Crystal & Symmetry & Method & E$_{f}$ [eV atom⁻¹] \\
\hline
cubic Ge$_{2}$NaO$_{12}$Sr$_{3}$Ta$_{2}$ & Pn$\bar{3}$m, #224 & DFT-r2SCAN & -2.7 \\
monoclinic thallium niobium vanadium oxide Tl$_{2}$NbV$_{5}$O$_{16}$ & P2$_{1}$/m, #11 & DFT-r2SCAN & -2.4 \\
triclinic Ba$_{4}$Mn$_{4}$MoO$_{28}$P$_{7}$ & P1, #1 & r²SCAN+U & -2.7 \\
LiBa2LuH4O2 & P4/mmm & DFT-r2SCAN & -1.6 \\
Ra2Ba2O(O2)3 & Cmmm & r²SCAN+rVV10 & -2.2 \\
cubic Hf$_{3}$NbFe$_{4}$Sn$_{4}$ intermetallic & P$\bar{4}$3m, #215 & DFT-r2SCAN & -0.1 \\
hexagonal barium tantalum oxide BaTa$_{2}$O$_{6}$ & P6$_{3}$/mcm, #193 & DFT-r2SCAN & -3.3 \\
orthorhombic AcPd$_{4}$Au intermetallic & Cmmm, #65 & DFT-r2SCAN & -0.7 \\